Simulation summary

1. Ga dangling bond back-bonded to three As atoms near the HfO2/GaAs(110) interface, 1.0 Å into the GaAs from interface 1, the upper (110) face of GaAs against HfO2, total charge +1, reaction: Ga-H + H on an anion → bare Ga + H2: HSE06 hybrid DFT (remark: one path at one site in one model; the reactants have a lower arrangement; not checked against measurements) energy of the initial state relative to the neutral dangling bond alone, H2 in the gas and a hole at the valence edge of GaAs -1.10 eV